Calculated properties

trigonal ZrSnSe4 (space group P-3m1) (temperature: 600, bands: hse06, carriers: electrons, doping: 19) was studied in strained cells' levels (r²SCAN, without spin-orbit coupling), where its electron DP constant equals 1.3 eV.
Within strained cells' levels (r²SCAN, without spin-orbit coupling), tetragonal BeZnSi2As4 (space group I-4) is found to have an electron DP constant of 2.4 eV.
Within strained cells' levels (r²SCAN, without spin-orbit coupling), orthorhombic Li2SiS3 (space group Cmc2_1) is found to have an electron DP constant of 2.0 eV.
orthorhombic RbCu2TaS4 (space group Ama2) was studied in strained cells' levels (r²SCAN, without spin-orbit coupling), where its electron DP constant equals 1.3 eV.
Within strained cells' levels (r²SCAN, without spin-orbit coupling), CaZn2Te3 (space group Cc) is found to have an electron DP constant of 3.8 eV.
Ag2Al2TeS3 (space group C2) was studied in strained cells' levels (r²SCAN, without spin-orbit coupling), where its electron DP constant equals 3.6 eV.
Within strained cells' levels (r²SCAN, without spin-orbit coupling), BiMgO3 (space group R3) is found to have an electron DP constant of 2.4 eV.
Within strained cells' levels (r²SCAN, without spin-orbit coupling), trigonal Pb2Sb2Te4S (space group P-3m1) (temperature: 600, bands: hse06, carriers: electrons, doping: 19) is found to have an electron DP constant of 3.6 eV.
Within strained cells' levels (r²SCAN, without spin-orbit coupling), tetragonal ordered Cd0.2Zn0.8Se (space group I-4m2) is found to have an electron DP constant of 5.7 eV.
Within strained cells' levels (r²SCAN, without spin-orbit coupling), monoclinic LaYO2(O2) (space group Cm) is found to have an electron DP constant of 1.2 eV.
orthorhombic Sb2S3 (space group Pnma) was studied in strained cells' levels (r²SCAN, without spin-orbit coupling), where its electron DP constant equals 2.5 eV.
tetragonal Sc2MoO6 (space group P4_2/mnm) was studied in strained cells' levels (r²SCAN, without spin-orbit coupling), where its electron DP constant equals 1.0 eV.
Within strained cells' levels (r²SCAN, without spin-orbit coupling), rhombohedral InSiTe3 (space group R-3) (temperature: 600, bands: hse06, carriers: electrons, doping: 19) is found to have an electron DP constant of 1.3 eV.
Within strained cells' levels (r²SCAN, without spin-orbit coupling), triclinic BiZrO4 (space group P-1) is found to have an electron DP constant of 2.2 eV.
Cu2InAlSe2S2 (space group P1) was studied in strained cells' levels (r²SCAN, without spin-orbit coupling), where its electron DP constant equals 5.4 eV.
Within strained cells' levels (r²SCAN, without spin-orbit coupling), orthorhombic Na2UTeO7 (space group Ama2) is found to have an electron DP constant of 1.1 eV.
Within strained cells' levels (r²SCAN, without spin-orbit coupling), cubic ZnBe3Se4 (space group P-43m) is found to have an electron DP constant of 2.4 eV.
Within strained cells' levels (r²SCAN, without spin-orbit coupling), monoclinic Zn2Ge2SbAs3 (space group C2) is found to have an electron DP constant of 6.9 eV.
Within strained cells' levels (r²SCAN, without spin-orbit coupling), ZnInAsSe (space group R3m) is found to have an electron DP constant of 5.5 eV.
monoclinic Ag2Ga2TeS3 (space group C2) was studied in strained cells' levels (r²SCAN, without spin-orbit coupling), where its electron DP constant equals 5.8 eV.
Within strained cells' levels (r²SCAN, without spin-orbit coupling), tetragonal GeSe2 (space group I-42d) is found to have an electron DP constant of 0.7 eV.
Within strained cells' levels (r²SCAN, without spin-orbit coupling), trigonal Ag2InGaO4 (space group P-3m1) is found to have an electron DP constant of 6.7 eV.
tetragonal Ag3CuIn4Te8 (space group P-4) was studied in strained cells' levels (r²SCAN, without spin-orbit coupling), where its electron DP constant equals 5.4 eV.
Within strained cells' levels (r²SCAN, without spin-orbit coupling), monoclinic Bi2OSe2 (space group C2/m) is found to have an electron DP constant of 2.4 eV.